1. reaction AlCl3* → AlCl2* + Cl* on Al-terminated γ-TiAl(110) precovered with 17.5 Al per nm², surface cell area 1.37 nm²: RPBE//rev-vdW-DF2 Ea from the adsorbed reactant 0.23 eV, transition-state level on the energy profile, with the gas-phase reactant as zero -0.50 eV, ΔΔE_TS (covered − clean, each vs. gas phase) 0.47 eV
2. Si3Ge (space group P-4m2) in which N replaces 0.521% of the Si atoms (1.9×10²⁰ cm⁻³), ordered alloy, neutral dopant array, 4 Si nearest neighbours, unrelaxed cell (undoped r2SCAN lattice), site symmetry m, SOC off: LAK on r2SCAN geometries (remark: not checked against measurements) dopant-induced VB edge shift (host-core reference) 0.000 eV, unfolded spectral weight of the valence band maximum 91 %, projection of the VBM state onto N 0.5 %, minority-spin VBM minus majority-spin VBM -0.013 eV, CBM shift upon doping, with host-core alignment 0.005 eV, spectral weight retained by the conduction band edge 99 %
3. additional Br atom in a-Ti37Al27C36, in one cell, at the most stable site, with nearby atoms Al 2.51, Ti 2.62, Ti 2.66, Ti 2.74 Å away: r²SCAN (remark: a most stable site has a host atom moved to another place, and a lower one may have been missed; a learned potential made the glass) lowest of the three normal-mode frequencies of bromine in a rigid host 131 cm-1, second-highest of the three vibrational frequencies of Br in the frozen host 159 cm-1, ω_max of the three Br vibrational modes in the frozen-host approximation 184 cm-1
4. MgO (magnesium oxide), Ga_{Mg}–V_{O} pair, charge 0, spin 1/2, about C4v symmetry, nucleus: O with 6 Mg at 2.10 to 2.11 Å, 4.51 Å from the atom with the most spin, mean of 4 alike: r2SCAN on HSE06 geometries (remark: in a test radical the isotropic part was over 25% off the all-electron value) ¹⁷O isotropic hyperfine coupling constant -30.5 MHz, anisotropic part b of the ¹⁷O hyperfine interaction (A∥ = a_iso + 2b) -3.16 MHz
5. amorphous InGaZnO4 with an amorphous SiO2 overlayer, O vacancy with added Cl (charge +1; 3.3 Å into the amorphous InGaZnO4 from the interface; nearest its centre are Cl at 0.0 Å, Zn at 2.4 Å and Ga at 2.4 Å) in a stack: PBEsol on HSE06 geometries (remark: atoms' shifts narrowly missed their lab check; one small model of the interface; includes a wider rearrangement of the stack) change in O 1s binding energy on introducing the defect (initial-state model, single atom, higher in value of 2 kinds of site 3.3 Å from the defect centre) 0.33 eV, defect-induced initial-state Si 2p core-level shift for one atom 3.4 Å from the defect center 0.38 eV, defect-induced initial-state O 1s core-level shift for one atom 3.4 Å from the defect center 0.07 eV, defect-induced initial-state Zn 2p core-level shift for one atom 3.4 Å from the defect center -0.02 eV
6. GaN (gallium nitride), P_{N}–Be_{i} pair, charge +1, spin 1/2, about Cs symmetry, nucleus: Ga with 4 N at 1.93 to 1.94 Å, 4.57 Å from the atom with the most spin: HSE06 (remark: this charge is never the stable one; the isotropic part lacks core polarization) ⁶⁹Ga isotropic hyperfine coupling 50.7 MHz, axial hyperfine coupling constant b of ⁶⁹Ga (with A∥ = a + 2b) 2.42 MHz
7. Si(001) with an overlayer of Si3N4, Si atom (bonded to 1 H at 1.61 Å and 3 Si at 2.32 to 2.34 Å; bonded to the added H; 9.1 Å into the Si from the other interface) at interstitial H (charge +1; 8.3 Å into the Si from the interface) in a stack: HSE06 (remark: one small model of the interface) ground-state Si partial charge from intrinsic atomic orbitals 0.22 e
8. monoclinic zirconium dioxide, Cl_{O}–F_{O} pair, charge -1, spin 1/2, on the O site with 3 Zr at a mean 2.09 Å and the O site with 3 Zr at a mean 2.09 Å, about C1 symmetry, nucleus: F with 3 Zr at 2.16 to 2.35 Å, part of the defect, 4.63 Å from the atom with the most spin: PBEsol on HSE06 geometries (remark: this charge is never the stable one; in a test radical the isotropic part was over 25% off the all-electron value) Fermi contact hyperfine constant for ¹⁹F 6.75 MHz, anisotropic ¹⁹F hyperfine constant b (A∥ = a + 2b) 2.12 MHz
9. zinc-blende GaP [F-43m], Mg on Ga's site next to N on P's site, charge -1, C3v symmetry, atom: the defect's N, with 3 Ga and 1 Mg as neighbours: r²SCAN on-site force constant along the stiffest axis (all other atoms fixed) 13.0 eV/Å², on-site IFC (intermediate axis, other atoms fixed) 12.9 eV/Å², on-site force constant along the softest direction (all other atoms fixed) 11.1 eV/Å²
10. gaseous GaMe2(NH2), name: amidodimethylgallium: G0W0@ωB97X-D3(BJ)//ωB97X-D3(BJ) (remark: not checked against measurements) binding energy of occupied level 8, counted from the highest, with levels of like energy grouped 21.9 eV, binding energy of occupied level 9, counted from the highest, with levels of like energy grouped 24.8 eV, binding energy of occupied level 10, counted from the highest, with levels of like energy grouped 25.4 eV, binding energy of occupied level 11, counted from the highest, with levels of like energy grouped 26.3 eV
11. cubic STO [Pm-3m], Er_{Sr} center: r2SCAN with HSE06 band edges (remark: a further charge may be stable; this method missed its lab check) highest stable charge state 1 e, lowest stable charge state q 0.00 e
12. cubic yttria, Cl_{O} center, total spin moment of 1 μB in the 0 charge state and 2 μB in the -1 charge state: DD-r2SCAN (remark: such values missed their lab check) optical ionization energy (vertical) for electron detrapping from charge -1 2.32 eV
13. a Ge dangling bond (backed by two Si and one Ge) with N in place of the Ge near the interface of SiO2 on relaxed Si0.5Ge0.5(001), 1.4 Å into the Si0.5Ge0.5 from interface 1: HSE06 (remark: one site in one model) net spin magnetic moment in charge state -1 1 μ_B, nearest-neighbour distance of the N atom (N–Si), q = -1 1.708 Å, IAO partial charge on N (charge state -1) -1.03 e, Hirshfeld spin on the main spin-bearing atom, Ge, q = -1 0.33 μ_B
14. low-density a-InGaZnO4 (ρ = 5.53 g/cm³), O atom (bonded to 4 In; 3.60 Å from the defect) at an O vacancy with one H 2.6 Å away (charge -1; as H on metal; the missing O was bonded to 2 In and 1 Zn; the metals nearest to the vacant site are In at 1.5 Å, In at 1.9 Å, Zn at 3.3 Å, Zn at 3.4 Å and Zn at 3.5 Å): r²SCAN (remark: such values missed their lab check; a learned potential made the glass; the structure isn't a minimum in HSE06; metals trap two of the electrons, and in HSE06 such forms are almost never as stable as charge +1) ¹⁷O quadrupole coupling C_Q (eQV_zz/h) 2.22 MHz, quadrupolar asymmetry parameter ηQ 0.44
15. the gas-phase ligand exchange MoHCl3 + BH3 → MoH2Cl2 + BH2Cl: collision-limit rate theory on r2SCAN-D4//ωB97X-D3(BJ) (remark: not checked against measurements; no saddle was found, and the real rate may be far lower) upper-bound log₁₀[k∞(100 °C)/(cm³ molec⁻¹ s⁻¹)] -14.7, upper-bound log₁₀[k∞(200 °C)/(cm³ molec⁻¹ s⁻¹)] -13.3, upper-bound log₁₀[k∞(300 °C)/(cm³ molec⁻¹ s⁻¹)] -12.3, upper-bound log₁₀[k∞(400 °C)/(cm³ molec⁻¹ s⁻¹)] -11.6
16. adsorbed CO on bare Ag(111), molecular adsorption, coverage 0.87 nm⁻²: vdW-DF2 (remark: the same calculation in r2SCAN+rVV10 missed its lab check) adsorption energy (negative if bound) -0.11 eV